DFT results

adsorbed HF on Al-terminated Al$_3$Ti(110) carrying 15.0 pre-adsorbed F per nm², slab cell with a surface area of 1.4 nm²
functional: rev-vdW-DF2
remark: the surface itself rearranges; the layer rearranges into a lower form than its reference; may include a further rebuilding of the surface
q$_{Bader}$(ads): -0.02 e
ΔΦ (after minus before adsorption): 0.38 eV
highest-frequency harmonic mode of the adsorbate: 3753 cm^-1

atomic O adsorbed on Ni/Si-terminated NiSi(111) precovered with 13.0 O per nm², 1.16 nm² cell
functional: rev-vdW-DF2
remark: the surface itself rearranges; the layer rearranges into a lower form than its reference; the layer has a lower arrangement that the search missed; may include a further rebuilding of the surface
q$_{Bader}$(ads): -1.68 e
ΔΦ (after minus before adsorption): -0.02 eV
highest-frequency harmonic mode of the adsorbate: 618 cm^-1